The platinum–gallium complex (Pt_Si–Ga_Si) in diamond cubic elemental silicon (net spin moment: 1 μB for charge 0, 0 μB for charge -1) was studied in r2SCAN + one-dimensional multiphonon theory with HSE06 coupling (remark: the spin is unsure; from an extrapolated curve; other routes probably dominate; such values missed their lab check badly, and real capture can be far faster), where its direct MPE hole capture cross section at 300 K (initial charge -1) equals 4.2e-19 cm². Within HISS + one-dimensional multiphonon theory with HSE06 coupling, the nitrogen interstitial (N_i) in β-gallia (spin-polarized, total moment 2 μB at charge state +1 and 1 μB at charge state 0, not the lowest-energy structure but a metastable one at charge state +1) (remark: other routes probably dominate; depends on where the coupling is taken; such values missed their lab check badly, and real capture can be far faster) is found to have a direct NMP electron capture cross section, 300 K, charge state +1 of 1.4e-16 cm². The hydrogen–tin complex (H_i–Sn_Ge) in diamond-cubic germanium (net spin moment: 1 μB for charge 0, 0 μB for charge -1) was studied in r2SCAN + one-dimensional multiphonon theory with HSE06 coupling (remark: one charge is never the lowest (negative U); the carrier changes its orbital on the way; from an extrapolated curve; other routes probably dominate; such values missed their lab check badly, and real capture can be far faster), where its direct NMP electron capture cross section, 300 K, charge state 0 equals 9.4e-18 cm². Nb on Hf's site next to a vacancy of O in monoclinic HfO2 in P21/c (on the O site with 3 Hf neighbours at a mean 2.08 Å, net spin 1 μB at charge -2 and 2 μB at charge -3, in a metastable form at charge -2) was studied in r2SCAN + one-dimensional multiphonon theory with HSE06 coupling (remark: the spin is unsure; such values missed their lab check badly, and real capture can be far faster), where its direct NMP electron capture cross section, 300 K, charge state -2 equals 1.4e-20 cm². A sulfur dopant on a carbon site (S_C) in 4H-carborundum (at the h site of C, total magnetic moment 1 μ_B for q = +1 and 0 μ_B for q = 0) was studied in HISS + one-dimensional multiphonon theory with HSE06 coupling (remark: from an extrapolated curve; near or past the s-wave limit, so it only shows fast capture; such values missed their lab check badly, and real capture can be far faster), where its direct NMP electron capture cross section, 300 K, charge state +1 equals 3.2e-13 cm². Within HISS + one-dimensional multiphonon theory with HSE06 coupling, a zirconium vacancy (V_Zr) in monoclinic zirconium oxide (net spin moment: 1 μB for charge -3, 0 μB for charge -4) (remark: one charge is never the lowest (negative U); the host also self-traps holes; from an extrapolated curve; near or past the s-wave limit, so it only shows fast capture; such values missed their lab check badly, and real capture can be far faster) is found to have a direct MPE hole capture cross section at 300 K (initial charge -4) of 7.9e-15 cm². Within HISS + one-dimensional multiphonon theory with HSE06 coupling, the hydrogen–hafnium complex (H_i–Hf_Si) in alpha-quartz silicon(IV) oxide (spin-polarized, total moment 1 μB at charge state 0 and 0 μB at charge state -1, not the lowest-energy structure but a metastable one at charge state -1) (remark: one charge is never the lowest (negative U); one vibration describes it poorly; such values missed their lab check badly, and real capture can be far faster) is found to have a direct NMP electron capture cross section, 300 K, charge state 0 of 1.8e-18 cm². Mg on Si's site next to a vacancy of N in β-Si3N4 in P63/m (on the N site with 3 Si neighbours at a mean 1.74 Å, net spin 1 μB at charge -2 and 0 μB at charge -3) was studied in DD-r2SCAN + one-dimensional multiphonon theory with HSE06 coupling (remark: the pair isn't bound at some charges; other routes probably dominate; the repulsion is overstated; such values missed their lab check badly, and real capture can be far faster), where its direct NMP electron capture cross section, 300 K, charge state -2 equals 5.1e-23 cm².